Q: What does EAM (force field) give for hcp Ru (+1.6% biaxial strain in the (0001) plane) (remark: without LO-TO splitting)?
A: The highest-frequency Γ mode without LO–TO splitting is 339 cm⁻¹.